Computed values

r²SCAN+rVV10 run on bare (100) face of TiN, inhibitor layer of pentanenitrile (bound by BuCN → C5H8N* + ½ H2), lateral cell area 1.78 nm², 0.6 molecules per square nanometre finished: work function = 2.98 eV
rev-vdW-DF2 run on F-covered Mo(321) surface (atomic F adlayer), slab cell with a surface area of 1.11 nm² finished: work function Φ at 0.9 nm⁻² = 4.62 eV, q_Bader per adsorbate (average, 0.9 nm⁻²) = -0.71 e, work function Φ at 3.6 nm⁻² = 5.17 eV, q_Bader per adsorbate (average, 3.6 nm⁻²) = -0.69 e, work function Φ at 5.4 nm⁻² = 5.57 eV, q_Bader per adsorbate (average, 5.4 nm⁻²) = -0.66 e
RPBE on rescaled r²SCAN geometries run on aluminium (#225), freestanding NW (wire axis ∥ [110], D = 2.66 nm), 99 atoms per period (remark: this method missed its lab check on elements' work functions) finished: work function = 4.05 eV
rev-vdW-DF2 run on Al-covered Pt(111) surface (atomic Al adlayer), slab cell with a surface area of 1.29 nm² finished: work function Φ at 7.0 nm⁻² = 4.34 eV, q_Bader per adsorbate (average, 7.0 nm⁻²) = 1.33 e, work function Φ at 9.3 nm⁻² = 4.57 eV, q_Bader per adsorbate (average, 9.3 nm⁻²) = 1.15 e, work function Φ at 11.7 nm⁻² = 4.66 eV, q_Bader per adsorbate (average, 11.7 nm⁻²) = 1.04 e
rev-vdW-DF2 run on atomic C adlayer on Al-terminated Al3Ta(110), slab cell with a surface area of 1.4 nm² (remark: the surface itself rearranges) finished: work function Φ at 9.3 nm⁻² = 3.86 eV, work function Φ at 10.0 nm⁻² = 4.34 eV
PBEsol on rescaled r²SCAN geometries run on ruthenium metal (#194), unsupported (11-20) film with a thickness of 1.35 nm, made, 10 ML thick (remark: this method missed its lab check on elements' work functions) finished: work function = 4.54 eV
RPBE//r²SCAN+rVV10 run on clean Ni(111), 0.62 nm² slab cell finished: work function = 4.92 eV
RPBE on rescaled r²SCAN geometries run on PtAl (#198), freestanding NW (wire axis ∥ [110], D = 0.95 nm), 34-atom Al17Pt17 repeat unit (remark: this method missed its lab check on elements' work functions; partly reconstructed from the ideal cut) finished: work function = 4.33 eV